Simulation summary

At the HSE level, a zinc–oxygen divacancy (Va_Zn–Va_O) in Ga1 In1 O4 Zn1 (P2/m, monoclinic) (Ga and Zn ordered in rows, charge +1, spin 1/2, on the O site with 2 Ga and 2 Zn at a mean 1.99 Å, about C1 symmetry, nucleus: In with 6 O at 2.13 to 2.23 Å, 2.22 Å from the atom with the most spin) shows a quadrupole coupling eQVzz/h of ¹¹⁵In of 191 MHz, a field-gradient asymmetry η of 0.61, a net spin on the atom (in its Voronoi cell) of -0.006 electrons, a net s spin on the atom (in its PAW sphere) of -0.006 electrons, a net p spin on the atom (in its PAW sphere) of -0.006 electrons and a net d spin on the atom (in its PAW sphere) of 0.003 electrons.